unpassivated GaN(10-10) surface, etch step (*N)2(*NCl)GaCl → the surface without it + GaCl(g) (GaCl leaving; once the site has reacted with 1 Cl2), 0.99 nm² surface cell | r2SCAN+rVV10 (remark: it's only for a move to another site; the saddle may be that of another motion) | change in outward dipole moment per cell from the initial surface to the transition state 0.33 e Å
Ir (space group Fm-3m), substrate-free layer, 1.16 nm thick, parallel to the (100) plane, slab of 6 atomic layers, ordered O adlayer (6.7 atoms/nm²) on the top surface, 300 K, transport along [011] | PBEsol on rescaled r2SCAN geometries (remark: not checked against measurements) | ballistic conductance per unit width G/W 18.9 G₀/nm | ballistic conductance normalised to cross-sectional area 1.27 ×10¹⁵ S/m² | ballistic conductance per unit area normalised by its bulk value 0.622 | σ/σ_bulk in the constant relaxation time approximation with τ = τ_bulk 0.393 | G_bal/G_bal,clean along the same crystal direction 0.732
an extra Ge atom in fluorosilicate glass (SiOF) with 7% F, Fermi level at mid-gap | r2SCAN+rVV10 on r2SCAN geometries (remark: not checked against measurements; the glass is a bond-switching model; no lower charge was tried) | q of the most stable charge state 1 e
Nb (space group Im-3m), substrate-free layer, 0.47 nm thick, parallel to the (110) plane, at 300 K, for charge transport in the [1-1-1] direction in a slab of 2 atomic planes | RPBE on rescaled r2SCAN geometries (remark: not checked against measurements) | ballistic conductance per unit width G/W 10.1 G₀/nm | ballistic conductance normalised to cross-sectional area 1.65 ×10¹⁵ S/m² | ballistic conductance per unit area normalised by its bulk value 0.899 | σ/σ_bulk in the constant relaxation time approximation with τ = τ_bulk 0.784
the transition state of the gas-phase reaction MoOCl4 + Si(NH2)(OSiH3)3 → Mo(OSi(OSiH3)3)(NH2)Cl4, singlet path; second reactant: a molecular model of an amino group on oxide; surface modeled: silicon oxynitride | ωB97X-V | absolute value of the imaginary frequency 244 cm⁻¹ | Hirshfeld partial charge summed over the first reactant's atoms -0.04 e
gas-phase reaction AlEt3 + H2O → AlEt2(OH) + C2H6 | transition-state theory on ωB97M-V//PBE0-D3(BJ) (remark: not checked against measurements; the reactants first form a complex; the barrier from the reactants' complex may be much higher) | decadic logarithm of the rate per molecule (s⁻¹) at T = 200 °C with 100 Pa of the co-reactant 3.6 | decadic logarithm of the rate per molecule (s⁻¹) at T = 300 °C with 100 Pa of the co-reactant 3.4 | decadic logarithm of the rate per molecule (s⁻¹) at T = 400 °C with 100 Pa of the co-reactant 3.3
bulk orthorhombic Pca2_1 Hf0.5Zr0.5O2, ordered alloy, at -2% biaxial strain in its (001) plane | RPBE on r2SCAN+rVV10 geometries (remark: not checked against measurements) | calculated energy band gap 4.14 eV
transition state for inward diffusion of N at Al3Sc(111) with mixed Al/Sc termination, adsorbed nitrogen at 4.6 atoms per nm² (4 per cell), only the most loosely bound atom going subsurface, between its most favorable sites on the surface and at most 2.15 Å below it | rev-vdW-DF2 | vibrational wavenumber of N in the frozen host (lower of two modes normal to the path) 493 cm⁻¹ | higher frequency of the two N modes orthogonal to the reaction coordinate in a rigid host 634 cm⁻¹
GaF3 in the amorphous phase, reaction Ga* + 3 F* + 3 Hacac(g) → Ga vacancy + Ga(acac)3(g) + 3 HF(g) at a top Ga atom (originally bonded to 5 F), 1.39 nm² surface cell | ωB97M-V//r2SCAN+rVV10 (remark: r2SCAN+rVV10 missed its lab check on which materials etch; one site of one small amorphous model) | total reaction energy per atom removed 1.61 eV
aqueous conversion of [MnCl3(H2O)2]⁻ (trigonal bipyramidal, sextet) to [MnCl3(H2O)]⁻ (tetrahedral, sextet), reaction balanced with liquid water | ωB97M-V/SMD//B3LYP-D4 with no outer waters (remark: not checked against measurements) | change in standard Gibbs free energy at 25 °C -3.2 kJ/mol
diamond (C), Ag on a lattice site (Ag(C)), most stable geometry for each charge state | DD-r2SCAN (remark: the spin is unsure) | lowest diagonal component of the elastic dipole tensor in its principal axes, for charge state +1 and a Fermi level at the valence band edge (positive if it swells the crystal) 29.7 eV | elastic dipole tensor, middle principal component, q = +1, EF at VBM, positive if the defect expands the lattice 44.1 eV | highest elastic dipole principal value for the defect with charge +1, Fermi level at the top of the valence band (expansion positive) 44.1 eV
gas-phase ion-pair process e⁻ + Zr(SH)4 → Zr(SH)3⁺ + SH⁻ + e⁻ | PBE0-D3(BJ)//ωB97X-D3(BJ) (remark: not checked against measurements) | 0 K thermochemical threshold energy 8.56 eV